Simulation summary

## baddeleyite-type TaNO, Cl substituting for O, 1 in 8
DFT-PBE results
substitutional energy: 5.14 eV

## SrTiO3 (Pm), Ga substituting for Ti, 1 in 6
DFT-PBEsol results
substitutional energy: 5.67 eV

## WSnSe4 (P-6m2), vanadium substituting for Sn, 1 in 4
MACE-MPA-0 (machine-learned potential) results
remark: doubtful: it includes the strain energy of another functional's geometry
substitutional energy: -1.99 eV

## Ga5AlAs6 (P3m1), Hg substituting for Ga (site 5 of 5), 1 in 15
r²SCAN+rVV10 results
remark: doubtful: it includes the strain energy of another functional's geometry
substitutional energy: 1.77 eV

## 3R-GaSe, Bi substituting for Se (site 1 of 2), under +2% of biaxial strain in the (0001) plane, 1 in 14
MACE-MPA-0+D3(BJ) (machine-learned potential) results
substitutional energy: 1.79 eV

## WGe2 (I4/mmm), Ga substituting for Ge, 1 in 18
PET-OMAD-S (machine-learned potential) results
substitutional energy: -0.06 eV

## w-AlN, In substituting for Al, 1 in 18
PET-MAD-S 1.6 (machine-learned potential) results
substitutional energy: 3.56 eV

## PbSrNb2O6 (Cmmm), N substituting for O (2-fold site), 1 in 18
DFT-r2SCAN results
substitutional energy: 2.03 eV

## YB4 (P4/mbm), Se substituting for B (site 2 of 3), 1 in 32
DFT (LDA) results
substitutional energy: 7.17 eV

## ordered Hg0.5Zn0.5S (P3m1), Ga substituting for Zn, 1 in 9
DFT-PBE results
substitutional energy: 0.88 eV

## RhCoAl2 (P4/mmm), Ni substituting for Rh, 1 in 8
MACE-MPA-0 (machine-learned potential) results
substitutional energy: 0.89 eV

## ordered Hg0.75Zn0.25Te (P-43m), Bi substituting for Te, 1 in 16
DFT-PBEsol results
remark: doubtful
substitutional energy: 1.18 eV

## NaCuO2 (C2/m), Li substituting for Na, 1 in 12
DFT-PBE results
substitutional energy: -0.19 eV

## ordered Ga0.75Al0.25N (Pm), Ge substituting for Al, 1 in 4
MACE-MPA-0 (machine-learned potential) results
substitutional energy: 2.87 eV

## molybdenite (MoS2) (P6_3/mmc), Fe substituting for Mo, 1 in 8
DFT (LDA) results
remark: doubtful: it includes the strain energy of another functional's geometry
substitutional energy: 2.90 eV

## Hf2Si3C5 (P3m1), P substituting for C (site 5 of 5), 1 in 15
PET-OMat-S (machine-learned potential) results
substitutional energy: -0.51 eV